[scalar-relativistic MP2] isolated He⁰–Ag⁰ atom pair, lowest-lying state found, measured from the free-atom dissociation limit (remark: not checked against measurements): interaction energy at a separation of 0.07 Å = 10980.4 eV, interaction energy at a separation of 0.1 Å = 6374.4 eV, interaction energy at a separation of 0.125 Å = 4395.7 eV, interaction energy at a separation of 0.15 Å = 3188.6 eV, interaction energy at a separation of 0.2 Å = 1880.6 eV, interaction energy at a separation of 0.25 Å = 1222.6 eV
[scalar-relativistic Hartree-Fock] isolated W⁰–Tl⁰ atom pair, lowest-lying state found, measured from the free-atom dissociation limit (remark: not checked against measurements; lacks spin-orbit coupling, which matters here): interaction energy at a separation of 2 Å = 7.009 eV, interaction energy at a separation of 2.2 Å = 3.007 eV, interaction energy at a separation of 2.4 Å = 1.132 eV, interaction energy at a separation of 2.6 Å = 0.313 eV
[scalar-relativistic ωB97M-V] isolated Al⁰–Zn⁰ atom pair, lowest-lying state found, measured from the free-atom dissociation limit (remark: not checked against measurements): interaction energy at a separation of 1.8 Å = 2.874 eV, interaction energy at a separation of 2 Å = 1.098 eV, interaction energy at a separation of 2.2 Å = 0.249 eV, interaction energy at a separation of 2.4 Å = -0.118 eV
[scalar-relativistic Hartree-Fock] an isolated pair of neutral Nb and Hg atoms, lowest electronic state found, relative to the separate atoms (remark: not checked against measurements): interaction energy at a separation of 0.35 Å = 10991.8 eV, interaction energy at a separation of 0.4 Å = 7564.3 eV, interaction energy at a separation of 0.45 Å = 5283.3 eV, interaction energy at a separation of 0.5 Å = 3763.4 eV, interaction energy at a separation of 0.6 Å = 2062.5 eV, interaction energy at a separation of 0.7 Å = 1206.8 eV
[scalar-relativistic r²SCAN] an isolated pair of neutral Li and Ru atoms, lowest electronic state found, relative to the separate atoms (remark: not checked against measurements): interaction energy at a separation of 0.8 Å = 61.21 eV, interaction energy at a separation of 0.9 Å = 37.35 eV, interaction energy at a separation of 1 Å = 22.69 eV, interaction energy at a separation of 1.1 Å = 13.80 eV, interaction energy at a separation of 1.2 Å = 8.497 eV, interaction energy at a separation of 1.3 Å = 5.363 eV
[scalar-relativistic MP2] isolated C⁰–Os⁰ atom pair, lowest-lying state found, measured from the free-atom dissociation limit (remark: not checked against measurements; lacks spin-orbit coupling, which matters here): interaction energy at a separation of 0.8 Å = 122.2 eV, interaction energy at a separation of 0.9 Å = 67.09 eV, interaction energy at a separation of 1 Å = 35.56 eV, interaction energy at a separation of 1.1 Å = 17.12 eV, interaction energy at a separation of 1.2 Å = 6.017 eV, interaction energy at a separation of 1.3 Å = -0.752 eV
[scalar-relativistic r²SCAN] isolated Ba⁰–Au⁰ atom pair, lowest-lying state found, measured from the free-atom dissociation limit (remark: not checked against measurements): interaction energy at a separation of 0.9 Å = 563.0 eV, interaction energy at a separation of 1 Å = 351.9 eV, interaction energy at a separation of 1.1 Å = 221.5 eV, interaction energy at a separation of 1.2 Å = 140.9 eV, interaction energy at a separation of 1.3 Å = 90.43 eV, interaction energy at a separation of 1.4 Å = 58.28 eV
[scalar-relativistic r²SCAN] isolated Mo⁰–Sn⁰ atom pair, lowest-lying state found, measured from the free-atom dissociation limit (remark: not checked against measurements): interaction energy at a separation of 2.4 Å = -1.184 eV
[scalar-relativistic r²SCAN] isolated P⁰–In⁰ atom pair, lowest-lying state found, measured from the free-atom dissociation limit (remark: not checked against measurements): interaction energy at a separation of 0.6 Å = 795.5 eV, interaction energy at a separation of 0.7 Å = 487.2 eV, interaction energy at a separation of 0.8 Å = 293.1 eV, interaction energy at a separation of 0.9 Å = 178.2 eV, interaction energy at a separation of 1 Å = 111.4 eV, interaction energy at a separation of 1.1 Å = 71.52 eV
[scalar-relativistic MP2] isolated Sr⁰–Mo⁰ atom pair, lowest-lying state found, measured from the free-atom dissociation limit (remark: not checked against measurements; less sure, as one determinant describes the pair poorly): interaction energy at a separation of 2 Å = 3.042 eV, interaction energy at a separation of 2.2 Å = 2.013 eV, interaction energy at a separation of 2.4 Å = 1.342 eV
[scalar-relativistic MP2] an isolated pair of neutral He and Co atoms, lowest electronic state found, relative to the separate atoms (remark: not checked against measurements): interaction energy at a separation of 0.25 Å = 758.8 eV, interaction energy at a separation of 0.3 Å = 491.0 eV, interaction energy at a separation of 0.35 Å = 328.9 eV, interaction energy at a separation of 0.4 Å = 227.5 eV, interaction energy at a separation of 0.45 Å = 162.1 eV, interaction energy at a separation of 0.5 Å = 118.5 eV
[scalar-relativistic MP2] an isolated pair of neutral C and Ba atoms, lowest electronic state found, relative to the separate atoms (remark: not checked against measurements): interaction energy at a separation of 1.6 Å = 1.463 eV, interaction energy at a separation of 1.8 Å = -0.859 eV, interaction energy at a separation of 2 Å = -1.524 eV
[scalar-relativistic Hartree-Fock] isolated Fe⁰–Cu⁰ atom pair, lowest-lying state found, measured from the free-atom dissociation limit (remark: not checked against measurements): interaction energy at a separation of 2 Å = 1.395 eV
[scalar-relativistic MP2] isolated V⁰–Cd⁰ atom pair, lowest-lying state found, measured from the free-atom dissociation limit (remark: not checked against measurements): interaction energy at a separation of 0.3 Å = 7292.1 eV, interaction energy at a separation of 0.35 Å = 4905.0 eV, interaction energy at a separation of 0.4 Å = 3429.5 eV, interaction energy at a separation of 0.45 Å = 2472.9 eV, interaction energy at a separation of 0.5 Å = 1833.8 eV, interaction energy at a separation of 0.6 Å = 1024.8 eV
[scalar-relativistic Hartree-Fock] isolated Cr⁰–Mn⁰ atom pair, lowest-lying state found, measured from the free-atom dissociation limit (remark: not checked against measurements): interaction energy at a separation of 1.8 Å = 4.642 eV, interaction energy at a separation of 2 Å = 2.699 eV, interaction energy at a separation of 2.2 Å = 1.551 eV
[scalar-relativistic Hartree-Fock] isolated Co⁰–Hg⁰ atom pair, lowest-lying state found, measured from the free-atom dissociation limit (remark: not checked against measurements): interaction energy at a separation of 0.8 Å = 457.7 eV, interaction energy at a separation of 0.9 Å = 281.9 eV, interaction energy at a separation of 1 Å = 180.2 eV, interaction energy at a separation of 1.1 Å = 118.1 eV, interaction energy at a separation of 1.2 Å = 79.87 eV, interaction energy at a separation of 1.3 Å = 54.09 eV
[scalar-relativistic CCSD(T)] isolated Co⁰–Ge⁰ atom pair, lowest-lying state found, measured from the free-atom dissociation limit (remark: not checked against measurements): interaction energy at a separation of 0.25 Å = 9014.2 eV, interaction energy at a separation of 0.8 Å = 263.8 eV, interaction energy at a separation of 0.9 Å = 159.0 eV, interaction energy at a separation of 1.1 Å = 57.84 eV, interaction energy at a separation of 1.2 Å = 34.90 eV, interaction energy at a separation of 1.3 Å = 20.90 eV
[scalar-relativistic r²SCAN] an isolated pair of neutral P and Rb atoms, lowest electronic state found, relative to the separate atoms (remark: not checked against measurements): interaction energy at a separation of 1.8 Å = 4.687 eV, interaction energy at a separation of 2 Å = 2.229 eV, interaction energy at a separation of 2.2 Å = 0.949 eV, interaction energy at a separation of 2.4 Å = -0.228 eV, interaction energy at a separation of 2.6 Å = -0.829 eV
[scalar-relativistic r²SCAN] isolated Sb⁰–I⁰ atom pair, lowest-lying state found, measured from the free-atom dissociation limit (remark: not checked against measurements): interaction energy at a separation of 1.4 Å = 63.81 eV, interaction energy at a separation of 1.5 Å = 43.71 eV, interaction energy at a separation of 1.6 Å = 29.62 eV, interaction energy at a separation of 1.8 Å = 12.51 eV, interaction energy at a separation of 2 Å = 3.970 eV, interaction energy at a separation of 2.2 Å = -0.096 eV
[scalar-relativistic LDA] an isolated pair of neutral Na and Hf atoms, lowest electronic state found, relative to the separate atoms (remark: not checked against measurements; lacks spin-orbit coupling, which matters here): interaction energy at a separation of 1.5 Å = 12.00 eV, interaction energy at a separation of 1.6 Å = 8.167 eV, interaction energy at a separation of 1.8 Å = 3.928 eV, interaction energy at a separation of 2 Å = 1.890 eV, interaction energy at a separation of 2.2 Å = 0.788 eV, interaction energy at a separation of 2.4 Å = 0.031 eV
[scalar-relativistic Hartree-Fock] an isolated pair of neutral Sc and Cr atoms, lowest electronic state found, relative to the separate atoms (remark: not checked against measurements): interaction energy at a separation of 1.1 Å = 46.61 eV, interaction energy at a separation of 1.2 Å = 31.09 eV, interaction energy at a separation of 1.3 Å = 21.23 eV, interaction energy at a separation of 1.4 Å = 14.98 eV, interaction energy at a separation of 1.5 Å = 10.91 eV, interaction energy at a separation of 1.6 Å = 8.160 eV
[scalar-relativistic Hartree-Fock] isolated K⁰–I⁰ atom pair, lowest-lying state found, measured from the free-atom dissociation limit (remark: not checked against measurements): interaction energy at a separation of 0.25 Å = 10378.7 eV, interaction energy at a separation of 0.3 Å = 6809.0 eV, interaction energy at a separation of 0.35 Å = 4597.5 eV, interaction energy at a separation of 0.4 Å = 3237.6 eV, interaction energy at a separation of 0.45 Å = 2364.1 eV, interaction energy at a separation of 0.5 Å = 1779.6 eV
[scalar-relativistic r²SCAN] isolated I⁰–Lu⁰ atom pair, lowest-lying state found, measured from the free-atom dissociation limit (remark: not checked against measurements): interaction energy at a separation of 0.9 Å = 450.9 eV, interaction energy at a separation of 1 Å = 290.8 eV, interaction energy at a separation of 1.1 Å = 191.8 eV, interaction energy at a separation of 1.2 Å = 127.7 eV, interaction energy at a separation of 1.3 Å = 85.94 eV, interaction energy at a separation of 1.4 Å = 58.80 eV
[scalar-relativistic r²SCAN] an isolated pair of neutral O and Sn atoms, lowest electronic state found, relative to the separate atoms (remark: not checked against measurements): interaction energy at a separation of 1.1 Å = 37.97 eV, interaction energy at a separation of 1.2 Å = 20.29 eV, interaction energy at a separation of 1.3 Å = 9.030 eV, interaction energy at a separation of 1.4 Å = 2.114 eV, interaction energy at a separation of 1.5 Å = -1.961 eV, interaction energy at a separation of 1.6 Å = -4.209 eV